With DFT (PBEsol), we obtain for cubic CsSbN2 (space group Fd-3m, cubic) an energy of formation of 0.34 eV/atom. With MS-B86bl, we obtain for rhombohedral In4As3Sb (space group R3m, rhombohedral) (remark: doubtful: it includes the strain energy of another functional's geometry) an energy of formation of -0.19 eV/atom. With DFT (r2SCAN), we obtain for Cu2Ti3O8 (space group C2/m) an energy of formation of -2.49 eV/atom. Calculations on Ag2Te2Se (space group C2/m) with DFT (PBEsol) yield an energy of formation of 0.03 eV/atom. Calculations on orthorhombic Cd4SeSTe2 (space group Aem2, orthorhombic) with optPBE-vdW yield an energy of formation of -0.54 eV/atom. Calculations on monoclinic AgNCO (space group Cm, monoclinic) with DFT (r2SCAN) (remark: doubtful: it includes the strain energy of another functional's geometry) yield an energy of formation of 0.36 eV/atom. With SCAN+rVV10, we obtain for TaMo2C2 (space group R-3m) (remark: doubtful: it includes the strain energy of another functional's geometry) an energy of formation of -0.26 eV/atom. Calculations on Fr2KScCl6 (space group Fm-3m) with DFT (PBEsol) yield an energy of formation of -2.12 eV/atom. With DFT (PBEsol), we obtain for rhombohedral Fe17Lu2 (space group R-3m, rhombohedral) an energy of formation of -0.02 eV/atom. Calculations on trigonal TiLiTl2Cl6 (space group P-3m1, trigonal) with DFT (PBEsol) yield an energy of formation of -1.45 eV/atom. With r²SCAN+rVV10, we obtain for tetragonal Rh8Ge (space group I4/mmm, tetragonal) an energy of formation of -0.06 eV/atom. With DFT-LDA, we obtain for CaB2GeO6 (space group R-3) (remark: doubtful: it includes the strain energy of another functional's geometry) an energy of formation of -2.73 eV/atom. With SevenNet-0 (machine-learned potential), we obtain for tetragonal Hg3BeTe4 (space group I-42m, tetragonal) an energy of formation of -0.23 eV/atom. Calculations on monoclinic MnCr2TaO8 (space group Cm, monoclinic) with DFT (PBEsol) yield an energy of formation of -2.11 eV/atom. Calculations on V2W5 (space group C2/m) with DFT (PBEsol) yield an energy of formation of -0.09 eV/atom. With DFT (PBEsol), we obtain for trigonal Co2PtW2Si4 (space group P3m1, trigonal) an energy of formation of -0.19 eV/atom.